compound & symmetry & system & theory & remark & result \\
\hline
a shorted capacitor of wurtzite Al0.67Sc0.33N (0001) between Al(111) electrodes & - & 8 cation planes thick, ordered alloy with zigzag chains of the rarer cation, fcc Al strained to fit the film, abrupt single-domain model, with 1/3 O added for each outermost cation at its top interface, polarized toward the top interface & LDA on r2SCAN+rVV10 geometries & not checked against measurements; an electrode reconstructed; an electrode reconstructed in the reference capacitor & shift of the top interface's electron barrier from the stoichiometric interface's -0.31 eV \\
amorphous In-Ga oxide (In:Ga = 3:1) & - & In atom (bonded to 6 O; 2.79 Å from the defect) at interstitial H (charge +1; as a hydroxyl; nearest metals In at 2.6 Å, In at 2.7 Å, In at 2.8 Å, Ga at 2.9 Å and In at 3.5 Å) & DFT (r2SCAN) & such values missed their lab check, which had only other elements; a learned potential made the glass & quadrupole coupling C_Q of ¹¹⁵In -182 MHz; field-gradient asymmetry η 0.76 \\
amorphous SiO2 with 4.1 OH per nm², carrying the product of O-H* + Mo(PhEt)2 → O-Mo(PhEt)(PhEt·H)* & - & reaction Mo(PhEt)(PhEt·H)* + H2 → MoH(PhEt)* + PhEt·H2, 1.45 nm² cell, gas at 10 Pa & transition-state theory on optB88-vdW//r2SCAN+rVV10 & not checked against measurements; a lower path may exist; one patch of a glass that a learned potential made; the precursor's own reaction is doubtful; the slab has a lower form; with estimated vibrations & log10 of the net rate per site in s⁻¹, ignoring competing reactions (150 °C) -13.7; log10 of the net rate per site in s⁻¹, ignoring competing reactions (250 °C) -9.6; log10 of the net rate per site in s⁻¹, ignoring competing reactions (350 °C) -6.8; log10 of the net rate per site in s⁻¹, ignoring competing reactions (450 °C) -4.9 \\
bixbyite In2O3 & Ia-3 & Mg on In's site next to a vacancy of In, charge 0, spin 1, on the In site with 6 O at a mean 2.18 Å and the In site with 6 O at a mean 2.19 Å, about C1 symmetry & PBEsol on HSE06 geometries & such values missed their lab check; not corrected for spin contamination & zero-field splitting D (spin-spin part only) 43135 MHz; size of the zero-field splitting E (spin-spin part only) 312 MHz \\
CaSi2 & R-3m & interstitial Cl & RPBE & not checked against measurements; a host atom left its site as it relaxed & formation energy relative to that of Cl's most stable site (extreme Ca-rich limit, where a native defect costs no energy) 0.88 eV; formation energy relative to that of Cl's most stable site (extreme Si-rich limit, where a native defect costs no energy) 0.91 eV; formation energy relative to that of Cl's most stable site (chemical potentials midway between their two extremes) 0.32 eV \\
hydroxylated hexagonal La2O3(0001), with 10.0 OH per nm² & - & Hf atom (in C6H16HfN2; bonded to 2 N, and to 3 O of the surface) of the adsorbed product of the step O-H* + O-Hf(NEtMe)3* → (O)2Hf(NEtMe)2* + HNEtMe (earlier: Hf(NEtMe)4 binds at O-H and loses NEtMe as HNEtMe), coverage 0.83 per nm² & r2SCAN on r2SCAN+rVV10 geometries & one of several forms of this termination; the surface is metastable, as it has a lower form; the product may have lower forms & Bader charge of Hf (ground state) 2.44 e \\
SiHCl$_3$(ads) → SiHCl$_2$(ads) + Cl(ads) on Si-terminated C54-phase TiSi$_2$(111) & - & - & r2SCAN+rVV10//rev-vdW-DF2 & the same calculation in rev-vdW-DF2 missed its lab check; an adsorbed state has a lower form, perhaps behind a barrier; a pose with a barely broken bond is lower; a lower path, on which other bonds change too, may exist & activation barrier from the adsorbed reactant 0.72 eV \\
isolated Cl⁰–Pd⁰ atom pair & - & lowest electronic state found & scalar-relativistic r2SCAN & - & highest occupied orbital energy (0.25 Å apart) -6.71 eV; highest occupied orbital energy (0.3 Å apart) -5.72 eV; highest occupied orbital energy (0.35 Å apart) -7.40 eV; highest occupied orbital energy (0.4 Å apart) -5.71 eV; highest occupied orbital energy (0.45 Å apart) -4.78 eV; highest occupied orbital energy (0.5 Å apart) -3.85 eV \\
Cu(100), with half a layer of Cl in fourfold hollows (c(2×2)) & - & reaction SiMe3(NMe2) → C5H14NSi* + H* (by C-H scission, with the H going to the surface's Cl; SiMe3(NMe2) = (dimethylamino)trimethylsilane), 1.01 nm² cell, gas at 10 Pa & transition-state theory on optB88-vdW//r2SCAN+rVV10 & r2SCAN+rVV10 missed its lab check on sticking probabilities; a by-product's leaving isn't counted; the product can fall back, so it assumes a further step that takes 1 s; with estimated vibrations & log10 of the net rate per site in s⁻¹, ignoring competing reactions (150 °C) -17.7; log10 of the net rate per site in s⁻¹, ignoring competing reactions (250 °C) -17.0; log10 of the net rate per site in s⁻¹, ignoring competing reactions (350 °C) -16.4; log10 of the net rate per site in s⁻¹, ignoring competing reactions (450 °C) -16.0 \\
bare monoclinic HfO2(001) & - & surface Hf atom (bonded to 6 O; 0.8 Å below the adsorbate-free surface's top heavy atom) beside reacted HF (split into F (on Hf) and H (on O)), coverage 0.95 per nm² & HSE06 ΔSCF on r2SCAN+rVV10 geometries & its lab check passed, but had no case like this; the surface is metastable, as it has a lower form; its calibration, in a metal, may not carry over; other products may be lower; less sure for a transition metal in a compound & core-level Hf 4f7/2 binding energy (from the vacuum level of the adsorbate-free surface, calibrated to one measured line) 22.20 eV \\
the reaction CH2CO* → CHCO* + H* on Rh(111) & - & - & rev-vdW-DF2 & not checked against measurements & reaction energy (each species adsorbed separately) -0.17 eV \\
gaseous GaMe2(OH2) & - & name: aquadimethylgallium & ωB97X-D3(BJ) & - & Ga-C distance (center to ligand) 1.999 Å; Ga-O distance 2.413 Å; C-Ga-C angle 119 degrees; smallest C-Ga-O angle 92 degrees; largest C-Ga-O angle 95 degrees \\
gas-phase dissociation Si(vinyl)F2⁺ → Si(vinyl)F + F⁺ & - & - & ωB97M-V//ωB97X-D3(BJ) & not checked against measurements & dissociation energy at 0 K 14.98 eV \\
GaN & - & fluorine replacing nitrogen, net spin 0 μB at charge +2 and 1 μB at charge +1 & hybrid DFT (HSE06) & one charge is never the lowest (negative U); one vibration describes it poorly; such values missed their lab check & Huang Rhys factor (charge +2, from the geometry of charge +1) 37; effective phonon energy (charge +2, along the +2/+1 configuration coordinate) 31 meV; effective phonon energy (charge +1, along the +2/+1 configuration coordinate) 27 meV; emission width at 0 K (hole capture at charge +1) 0.50 eV \\
amorphous mixed oxide of indium, gallium and zinc in the atomic proportions 2:1:1 & - & In atom (bonded to 5 O at 2.06 to 2.19 Å), defect-free, quenched sample 7 & DFT (r2SCAN) & such values missed their lab check, which had only other elements; a learned potential made the glass & quadrupole coupling C_Q of ¹¹⁵In 131 MHz; field-gradient asymmetry η 0.48 \\
carbon-depositing step CCHCHCHCC* → CCHCHCHC* + C* on the (0001) face of ruthenium & - & - & harmonic transition-state theory on RPBE//rev-vdW-DF2 & - & log10 of the forward rate constant in s⁻¹ (200 °C) 6.6; log10 of the forward rate constant in s⁻¹ (300 °C) 7.8; log10 of the forward rate constant in s⁻¹ (400 °C) 8.6; log10 of the backward rate constant in s⁻¹ (300 °C, per site at unit coverages) 1.7 \\
a single Cu adatom at a B step (with a triangular microfacet) of Pt(111) & - & - & transition-state theory on PBEsol & the same calculation in r2SCAN+rVV10 missed its lab check on barriers & rate per path of hopping on the terrace (25 °C) 2.3e+09 s⁻¹; rate per path of hopping on the terrace (100 °C) 9.3e+09 s⁻¹; rate per path of hopping on the terrace (250 °C) 4.6e+10 s⁻¹; rate per path of hopping on the terrace (400 °C) 1.1e+11 s⁻¹ \\
ThSi2-type BaGe$_2$ & I4$_1$/amd & r2SCAN structure & r2SCAN + Boltzmann transport with a constant relaxation time & this method missed its lab check on Hall coefficients for a constant mean free path & ordinary weak-field Hall coefficient at 295 K (negative if electron-like) (field along a) 7.34 ×10⁻¹⁰ m³/C; ordinary weak-field Hall coefficient at 295 K (negative if electron-like) (field along c) 4.39 ×10⁻¹⁰ m³/C; ordinary weak-field Hall coefficient at 295 K (negative if electron-like) (averaged over directions) 6.36 ×10⁻¹⁰ m³/C \\
electron-impact fragmentation of WF$_3$ gas into the cation WF$_2$⁺ and the atomic anion F⁻ & - & - & r2SCAN-D4//ωB97X-D3(BJ) & not checked against measurements; a ground state's spin is unsure & thermochemical threshold energy at 0 K 10.58 eV \\
(001)-cut slab of alpha-PbO$_2$-type SnO$_2$ (Pbcn) with 4 cationic layers and vacuum on both sides & - & indexed on a 4.7 × 5.7 × 5.2 Å cell, bare & r2SCAN+rVV10 & not checked against measurements; it may have no barrier to the lower form; only metastable & surface energy (mean of both faces) 1.90 J/m2; energy relative to the bulk rutile (P42/mnm) phase 844.1 meV per cation; energy above the lowest structure found for this film 32 meV per cation; magnitude of the difference between its faces' vacuum levels 0.19 eV \\
m-ZrO$_2$ & - & vacant zirconium site, net spin 0 μB at charge -2 and 1 μB at charge -3, in a metastable form at charge -2 & hybrid DFT (HSE06) & one charge is never the lowest (negative U); from an extrapolated curve; such values missed their lab check & relaxation energy (charge -2, from the geometry of charge -3) 2.52 eV; relaxation energy (charge -3, from the geometry of charge -2) 4.31 eV \\
CH$_2$CHCCH on the Ni/Si-terminated NiSi(010) surface (b < a < c setting) & - & - & detailed balance with unit sticking on rev-vdW-DF2 & this method missed its lab check on binding energies & log10 of the desorption rate constant in s⁻¹ (200 °C) -16.7; log10 of the desorption rate constant in s⁻¹ (300 °C) -10.3; log10 of the desorption rate constant in s⁻¹ (400 °C) -5.9 \\
4H-SiC & - & scandium replacing silicon, on the 2a site with 4 C neighbours at a mean 1.88 Å & r2SCAN with HSE06 band edges + a polaron self-interaction correction & this method missed its lab check on levels & zero phonon line (electron capture at charge 0) 2.54 eV; relaxation energy (electron capture at charge 0) 0.33 eV; mean phonon energy (electron capture at charge 0) 78 meV; lower bound on the Huang Rhys factor (electron capture at charge 0) 4.2; classical barrier to nonradiative capture (electron capture at charge 0) 3.73 eV; emission width at 300 K (electron capture at charge 0) 0.40 eV \\
pristine RuAl(110) & - & surface Ru atom (bonded to H, 6 Al and 4 Ru, and to Al of the adsorbate; 0.1 Å above the adsorbate-free surface's top heavy atom) beside intact adsorbed AlHMe2, coverage 1.00 per nm² & PBEsol ΔSCF on r2SCAN+rVV10 geometries & its lab check passed, but had no case like this; partly dissociated, with a bond stretched by over 18%; at best metastable, as a reacted form is lower & core-level Ru 3d5/2 binding-energy shift (relative to the substrate's own line) 0.24 eV \\